First-principles data

Formula	Space group	Theory	Magnetic moment per atom [μB/atom]
LiO3	Fdd2	DFT (r2SCAN)	0.25